Computed values

Crystal, Symmetry, System, Functional, Remark, Result
InGaZnO4 quenched into the amorphous state at 3 K ps⁻¹, -, "Zn atom (bonded to 5 O; 1.96 Å from the defect) at an O vacancy (charge +2; the missing O was bonded to 2 In, 1 Ga and 1 Zn; nearest metals Zn at 2.0 Å, In at 2.4 Å, Ga at 2.6 Å, In at 2.8 Å and Zn at 3.2 Å)", LAK on r2SCAN geometries, such values missed their lab check; a learned potential made the glass, nuclear quadrupole coupling constant C_Q of ⁶⁷Zn 25.3 MHz
rock salt AlN with compensating vacancies on 4.17% of the cation sites and compensating vacancies on 4.17% of the N sites, -, "Al46N46 periodic cell, no epitaxial constraint, relaxed lattice", r2SCAN+rVV10, -, mean net Bader charge of Al 2.54 e; mean net Bader charge of N -2.54 e
"body-centred cubic W(110) contact with a 7-atomic-layer rocksalt-structure TaN(111) interlayer, N-terminated", -, "bottom-to-top order, 6:5:6 commensurate interface supercell (surface cells per layer), max. strain 1.3%, layer-to-layer twist of close-packed rows 19°, then 19°", RPBE, the same calculation in r2SCAN missed its lab check; an idealized interface; a lower structure may exist, W_adh (TaN/upper W) 1.87 J m-2
"amorphous mixed oxide of indium, gallium and zinc in the atomic proportions 2:2:1", -, "O atom (neighbours Zn at 1.96 Å (which has 4 O), In at 2.04 Å (6 O), In at 2.23 Å (5 O); 2.63 Å from the defect) at interstitial H (charge -1; as H on metal; nearest metals In at 1.8 Å, In at 2.1 Å, Ga at 3.3 Å, Zn at 3.4 Å and In at 3.6 Å)", DFT (r2SCAN), "not checked against measurements; a learned potential made the glass; usually not the lowest form at this charge; without the cell's charged background, about 0.2 eV higher per unit of positive charge; with the core hole its sign may differ", initial-state O 1s binding energy relative to the average for oxygen in the defect-free film -0.75 eV; change in the atom's initial-state O 1s binding energy on introducing the defect -0.66 eV
Rh adatom on bare NiAl(110), -, -, r2SCAN+rVV10, this method missed its lab check on barriers, "Ed (hopping, easiest direction) 0.486 eV"
Zr(MeCp)2 adsorbed on Si-terminated ZrSi2(021) (axes c < a < b), -, -, rev-vdW-DF2, -, "d(Zr_ads–Si_surf), shortest 2.73 Å; shortest Zr-Zr bond length at the adsorbate/surface interface 3.53 Å; r_max(Zr–C), adsorbate-internal bonds 2.57 Å; maximum C-C bond length within the adsorbate 1.50 Å"
OH-terminated amorphous SiO2 (4.1 OH nm⁻²), -, "reaction O-H* + Si(OH)(OtBu)3 → O-Si(OtBu)3* + H2O (Si(OH)(OtBu)3 = tris(tert-butoxy)(hydroxy)silane), supercell area of 1.45 nm²", optB88-vdW//r2SCAN+rVV10, not checked against measurements; one patch of a glass that a learned potential made; the slab has a lower form, "ΔE, separated reactants → adsorbed products -1.40 eV; E(separated products) − E(separated reactants) -1.31 eV; energy of desorption of the volatile product 0.09 eV"
Ru-doped Cu(111)/bcc Ta(110) coincidence interface, -, "one impurity atom per 0.78 nm², near-coincidence match of 14:10 surface cells, in-plane rotation 10.2°, misfit accommodated by straining the tantalum 3.1% and -2.7%", DFT-PBEsol, "the same calculation in r2SCAN missed its lab check; an idealized interface, with no sites tried inside the Ta; the conductor would break within itself first", "change in ideal work of separation per segregant atom, Rice-Wang thermodynamic model, segregant on the Ta fracture surface (negative if embrittling) 0.24 eV"
lone cobalt atom on a free-standing one-layer 1H-MoSe2 membrane with one vacant Se column (two Se atoms missing), -, -, rev-vdW-DF2 on r2SCAN+rVV10 geometries, the same calculation in r2SCAN+rVV10 missed its lab check, "Eb at the lowest-energy site, relative to the free atom (positive = bound) 3.49 eV; transition-state energy for penetration relative to the free atom -2.78 eV; relative energy of the deepest site (zero: adatom on pristine sheet) -1.16 eV; transition-state energy of through-layer migration, adatom on the pristine layer as reference -0.45 eV"
"m-ZrO2 (-111) slab in vacuum (P21/c, 5 cation layers)", -, "both surfaces substituted, each with 1 × (3 O → 2 N) per 44 Å²", r2SCAN+rVV10, not checked against measurements, ⟨d_bond⟩ in cation layer 1 from the surface (both faces averaged) 2.131 Å; ⟨d_bond⟩ in cation layer 2 from the surface (both faces averaged) 2.149 Å; ⟨d_bond⟩ in cation layer 3 from the surface (both faces averaged) 2.141 Å
gas-phase reaction Al(CH3)F2 → Al(CH3)F + F, -, -, a collision-limit estimate on ωB97M-V//PBE0-D3(BJ) with Lindemann falloff, not checked against measurements, log10 of the upper limit to the rate constant in s⁻¹ at 300 °C in 100 Pa of N2 -43.1
gas-phase reaction Ga(SiMe3)Cl2 → GaCl2 + SiMe3, -, -, a collision-limit estimate on r2SCAN-D4//PBE0-D3(BJ), not checked against measurements, log10 of the upper-bound first-order rate constant (s⁻¹) in the high-pressure limit at 200 °C -13.3; log10 of the upper-bound first-order rate constant (s⁻¹) in the high-pressure limit at 300 °C -7.8; log10 of the upper-bound first-order rate constant (s⁻¹) in the high-pressure limit at 400 °C -3.9
"Cu2O(100) with a bridging OH density of 5.6 nm⁻², as a model of the native oxide on Cu", -, "reaction HfCl4 → HfCl3* + Cl* at a full inhibitor layer of (dimethylamino)trimethylsilane (bound by SiMe3(NMe2) + H* → SiC3H9* + C2H7N; 2.8 per nm²), 1.43 nm² periodic slab, gas held at 10 Pa", transition-state theory on optB88-vdW//r2SCAN+rVV10, "not checked against measurements; a product has no bond to the surface, and might desorb; a surface atom is drawn up, over an unknown barrier; with estimated vibrations", "log10(r_net / s⁻¹) per site at 150 °C, competing reactions neglected -12.3; log10(r_net / s⁻¹) per site at 250 °C, competing reactions neglected -10.3; log10(r_net / s⁻¹) per site at 350 °C, competing reactions neglected -8.9"
near-interface N dangling bond back-bonded to three Ga for Si3N4 on polar GaN faces, -, "1.0 Å into the GaN from interface 2, the N face, (000-1), of GaN against Si3N4, total charge +1, reaction: N-H + H on an anion → bare N + H2", HISS, one path at one site in one model; the bonds that change differ from those named; the H2 is bound to the site; the path dips below its start; a lower spin state wasn't relaxed; not checked against measurements, "E(initial) − E(neutral DB) − E(H2, gas) − E(hole at GaN VBM) -5.82 eV"
single Ru adatom on Ru(0001) under 3% biaxial compressive strain, -, -, r2SCAN+rVV10, functionals disagree on its spin, "shortest distance to an Ru atom at the transition state of the lowest-barrier hop 2.39 Å; height h at the TS of the most favorable hop, above the top atom of the clean surface 1.98 Å; net Bader charge at the saddle point of the lowest-energy hopping path 0.10 e; Hirshfeld spin moment (absolute value) of the diffusing adatom at the top of the lowest hopping barrier 2.14 μ_B"
OH-terminated amorphous Al2O3 (7.2 OH nm⁻²), -, "reaction O-H* + MoF6 → O-MoF5* + HF at a full inhibitor layer of ethanol (bound by EtOH + OH* → C2H5O* + H2O; 5.4 per nm²), less one molecule per cell,, supercell area of 1.11 nm²", rev-vdW-DF2//r2SCAN+rVV10, not checked against measurements; one patch of a glass that a learned potential made; the slab has a lower form, "transition-state energy relative to the separated reactants 0.65 eV; reaction barrier from the adsorbed state 1.36 eV; ΔETS = ETS(with inhibitor) − ETS(without inhibitor), best site on each surface 1.49 eV; ΔE, separated reactants → adsorbed products -0.27 eV; E(separated products) − E(separated reactants) -0.26 eV"
amorphous HfO2 with 6.7 F per nm², -, "etch step *HfF4 + *O + HF(g) + H2O(g) → *HfF4-F + *O-H + H2O(g) (HF splitting its H-F bond over HfF4 and O, with H2O as the proton's relay), at a site where one Hf atom starts bonded to O at 1.96, O at 2.03, O at 2.03, F at 2.16, F at 2.18, F at 2.25, F at 2.43 Å, 1.19 nm² cell", r2SCAN+rVV10, "one patch of a glass that a learned potential made; one site of one small amorphous model; the saddle covers only a later part of the step; the surface is metastable, as it has a lower form", "hafnium-fluorine distance in the transition-state geometry, for the bond that forms 1.97 Å; O-H distance at the transition state (a bond that the reaction forms, shorter of two) 1.00 Å; O-H distance at the transition state (a bond that the reaction forms, longer of two) 2.06 Å; F-H separation at the saddle point (bond broken in the reaction) 1.64 Å; O-H separation at the saddle point (bond broken in the reaction) 0.99 Å; lower limit of the imaginary vibrational frequency at the transition state 124 cm-1"
phosphorus-doped SiGe (F-43m) with a dopant concentration of 3.7×10²⁰ atoms/cm³ (1.56% of the silicon replaced), -, "ordered alloy, periodically repeated neutral dopants, lattice constants fixed at the undoped r2SCAN values, no SOC", DFT (r2SCAN), the same calculation in HSE06 missed its lab check, calculated doping-induced band gap change between the host-like band edges -0.012 eV
cubic Y2O3, Ia-3, "vacancy of Y, charge +1, spin 1, on the Y site with 6 O at a mean 2.28 Å, about C1 symmetry, nucleus: O with 3 Y at 2.15 to 2.26 Å, 3.29 Å from the atom with the most spin", PBEsol on HSE06 geometries, the state is in doubt, ¹⁷O Fermi contact term -1.93 MHz; ¹⁷O anisotropic hfi parameter (A∥ − a)/2 -5.99 MHz; e²qQ/h for ¹⁷O -1.27 MHz; Voronoi spin population of the atom 0.084 electrons
reaction Ti(CH3CH(CH2)CH3)Cl3* → Ti(CH3C(CH2)CH3)Cl3* + H* on Al-terminated γ-TiAl(110), -, -, harmonic transition-state theory on optB88-vdW//rev-vdW-DF2, the same calculation in rev-vdW-DF2 missed its lab check on barriers; further bonds break past the saddle, "base-10 logarithm of the forward reaction rate constant in s⁻¹ at 200 °C 6.4; base-10 logarithm of the forward reaction rate constant in s⁻¹ at 300 °C 7.6; base-10 logarithm of the forward reaction rate constant in s⁻¹ at 400 °C 8.4; log10 kb (s⁻¹ per site, unit coverages) at 300 °C 8.4"
"tetragonal (P42/nmc) ZrO2 with Al on 12.5% of the cation sites, Ti on 6.25% of the cation sites and compensating vacancies on 3.12% of the O sites", -, "stress-free, one quasi-random Zr26Al4Ti2O62 cell", r2SCAN+rVV10, -, "ECN(Al) 4.4; d_mean(Al), bond length 1.823 Å; ECN(Zr) 6.4; d_mean(Zr), bond length 2.137 Å; ECN(Ti) 4.6; d_mean(Ti), bond length 1.908 Å"
reaction Co(acac)2* → Co(acac)* + acac* on Si-terminated CoSi2(111), -, acac: acetylacetonate, RPBE//rev-vdW-DF2, "DFT didn't follow the whole path; the reactant is unbound in this method, so this means little", activation energy (Ea) relative to the adsorbed reactant state 0.35 eV
"free-standing rs-GaN(100) (bulk space group Fm-3m, thickness of 12 cation layers)", -, bare surfaces, one-shot HSE06 on r2SCAN+rVV10 orbitals and geometries, not checked against measurements, surface energy (mean of both faces) 1.02 J m-2; energy relative to bulk wurtzite (P63mc) 1066.5 meV per cation; energy of the crystal that it was cut from relative to the bulk wurtzite (P63mc) phase 971.7 meV per cation
tetragonal (P42/nmc) Hf0.5Zr0.5O2 with Mg on 6.25% of the cation sites and compensating vacancies on 3.12% of the O sites, -, "stress-free, one quasi-random Hf15Zr15Mg2O62 cell", HSE06 on r2SCAN+rVV10 geometries, the same calculation in r2SCAN+rVV10 missed its lab check, energy above the polar orthorhombic phase (Pca2_1) 6.8 meV per formula unit
bare TiN(100) surface, -, "Zr atom (bonded to 3 N and 5 C, and to N of the surface) of intact adsorbed ZrCp(NMe2)3, surface coverage 0.86 nm⁻²", r2SCAN ΔSCF on r2SCAN+rVV10 geometries, not checked against measurements; less sure for a transition metal in a compound, "core-level Zr 3d5/2 binding-energy shift (relative to Zr bonded to 3 N and 5 C in gaseous ZrCp(NMe2)3, after adding the adsorbate-free surface's work function) -1.90 eV; initial-state part of the Zr 3d5/2 shift (relative to Zr bonded to 3 N and 5 C in gaseous ZrCp(NMe2)3, after adding the adsorbate-free surface's work function) 1.24 eV; final-state (screening) part of the Zr 3d5/2 shift (relative to Zr bonded to 3 N and 5 C in gaseous ZrCp(NMe2)3, after adding the adsorbate-free surface's work function) -3.14 eV"
reaction AlH(iPr-amd)* → Al(iPr-amd)* + H* on Al/Co-terminated CoAl(110), -, "iPr-amd: N,N'-diisopropylacetamidinate", rev-vdW-DF2, the program warned about an electronic state, "transition-state Al–H bond length for the bond being broken 2.39 Å; imaginary frequency of the transition state (magnitude, rigid slab) 427 cm-1; q_ads(TS), net Bader charge 0.67 e; ZPE correction to the forward barrier -0.05 eV"
otherwise H-covered 4H-SiC(000-1) with bilayer steps, -, "reaction Cl* + H* → HCl(g) (recombinative desorption) at an atom of a step's edge and a top atom bonded to it (Si-Cl and C-H), 2.62 nm² cell", HSE06-D3(BJ)//r2SCAN+rVV10, r2SCAN+rVV10 missed its lab check on barriers; the saddle may be that of another motion, "activation energy Ea 3.74 eV; Eb,rev referenced to the adsorbed products 0.10 eV; energetic span of the reaction path, desorption included (largest rise from any state to a later one) 4.04 eV"
surface reaction CHCHCCHC_ads → CHCCHC_ads + CH_ads over Co(0001), -, -, harmonic transition-state theory on optB88-vdW//rev-vdW-DF2, the same calculation in rev-vdW-DF2 missed its lab check on barriers, "base-10 logarithm of the forward reaction rate constant in s⁻¹ at 200 °C 1.0; base-10 logarithm of the forward reaction rate constant in s⁻¹ at 300 °C 3.2; base-10 logarithm of the forward reaction rate constant in s⁻¹ at 400 °C 4.7; log10 kb (s⁻¹ per site, unit coverages) at 300 °C 3.7"
Ge(111) surface covered with adsorbed bromine, -, "reaction H(g) + Br* → HBr(g) (abstraction by a radical) at a surface Ge atom, surface supercell of 1.25 nm²", r2SCAN+rVV10, -, ΔZPE_ads before reaction 0.02 eV; ΔZPE of reaction (separated reactants → separated products) 0.14 eV
Si(111) with every top Si atom bearing a single H, -, "etch step (*Si)SiH3 + H(g) → *Si• + SiH4(g) (H• breaking the last Si-Si back bond; once the site has reacted with 2 H2), cell area 1.15 nm²", rev-vdW-DF2//r2SCAN+rVV10, r2SCAN+rVV10 missed its lab check on barriers; its electronic state is in doubt; no saddle was found; semilocal DFT tends to lower or remove radicals' barriers, "effective barrier including desorption, defined as the largest rise from any state to a later state 0.24 eV"
"Ti in fcc Cu at the Σ = 11 symmetric tilt boundary, GB plane (332), rotation axis [1-10]", -, area per solute atom of 1.20 nm², RPBE, only its sign in r2SCAN was checked against measurements, "Rice-Wang change in work of separation per solute atom, solute at its most stable site on either fracture surface (negative if embrittling) 0.07 eV"
isolated system of one neutral sodium atom and one neutral mercury atom, -, "lowest electronic state found, relative to the separated-atom limit", scalar-relativistic PBE0, not checked against measurements, pair interaction energy at an interatomic distance of 0.6 Å 743.7 eV; pair interaction energy at an interatomic distance of 0.7 Å 439.6 eV; pair interaction energy at an interatomic distance of 0.8 Å 272.5 eV; pair interaction energy at an interatomic distance of 0.9 Å 174.7 eV; pair interaction energy at an interatomic distance of 1 Å 114.3 eV; pair interaction energy at an interatomic distance of 1.1 Å 75.55 eV